1. Ge1 Sb2 Zr6 in P-62m, (10-10) surface, 6.5 Å film: BEEF-vdW (remark: doubtful: it includes the strain energy of another functional's geometry) surface energy σ 1.55 J m⁻²
2. Ag1 Cs2 Nb1 S4 in Fddd, (010) surface, 7.0 Å film: DFT (LDA) (remark: doubtful: it includes the strain energy of another functional's geometry) surface energy σ 0.21 J m⁻²
3. Au1 Cu2 Zn1 in I4/mmm, (100) surface, 7.5 Å film: PET-MAD-S 1.6 (machine-learned potential) surface energy σ 1.39 J m⁻²
4. In2AlNP2 in Imm2, (010) surface, 7.9 Å film: SevenNet-0 (machine-learned potential) surface energy σ 0.52 J m⁻²
5. Ge6 Ni6 V1 in P6/mmm, (10-11) surface, 7.5 Å film: r²SCAN+rVV10 (remark: doubtful: it includes the strain energy of another functional's geometry) surface energy σ 1.61 J m⁻²
6. Ge1 Ni1 Ti1 in Pnma, (010) surface, 5.6 Å film: DFT (LDA) (remark: doubtful: it includes the strain energy of another functional's geometry) surface energy σ 2.81 J m⁻²
7. TaN in P-62m, (10-10) surface, 7.5 Å film: DFT-PBEsol surface energy σ 2.97 J m⁻²
8. Cu1 S3 Sr1 Y1 in P21/m, (010) surface, 7.7 Å film: hybrid DFT (HSE06) surface energy σ 0.79 J m⁻²
9. Fe1 Pd1 Rh1 in P4/nmm, (100) surface, 6.7 Å film: TM (remark: doubtful: it includes the strain energy of another functional's geometry) surface energy σ 2.55 J m⁻²
10. As1 Se5 Y6 in C2/m, (010) surface, 18.1 Å film: DFT (r2SCAN) surface energy σ 0.91 J m⁻²
11. Ir1 La1 Sn3 in I4mm, (100) surface, 4.8 Å film: optB88-vdW (remark: doubtful: it includes the strain energy of another functional's geometry) surface energy σ 0.69 J m⁻²
12. In1 Pt2 Ti2 in P4/mbm, (100) surface, 7.4 Å film: PET-MAD-S 1.6 (machine-learned potential) surface energy σ 1.92 J m⁻²